Crystal  System  Method  Remark  Result
otherwise H-covered Si(001)-2×1  reaction SiH2Cl* + H* → SiH2* + HCl(g) (elimination from an adsorbed fragment; the group's Cl leaves with the other site's H, and its Si atom bonds to that site) at the two atoms of one dimer (Si-SiH2Cl and Si-H), 2.36 nm² cell  r2SCAN+rVV10  not checked against measurements  activation energy from the start of the reaction path 2.59 eV; reverse reaction barrier relative to the adsorbed product state 0.64 eV
amorphous In-Ga oxide (In:Ga = 1:1)  In atom (neighbours O at 2.11, 2.12, 2.16, 2.18, 2.27 and 2.54 Å; nearest metal In at 3.21 Å; 4.76 Å from the defect) at an O vacancy (charge +1; the missing O was bonded to 1 In and 2 Ga; nearest metals Ga at 1.9 Å, Ga at 2.0 Å, In at 2.5 Å, In at 2.9 Å and Ga at 3.2 Å)  HSE06 on r2SCAN geometries  not checked against measurements; a learned potential made the glass; it may ionize in a larger cell; this method's Ga and In couplings were 30 to 70% too small in two measured radicals; the isotropic part lacks core polarization; this form is never the stable one in HSE06  a_iso(¹¹⁵In) 144 MHz; ¹¹⁵In hyperfine coupling tensor principal component (smallest in magnitude) 140 MHz; ¹¹⁵In A-tensor principal value (middle by absolute value) 140 MHz; ¹¹⁵In hyperfine coupling tensor principal component (largest in magnitude) 153 MHz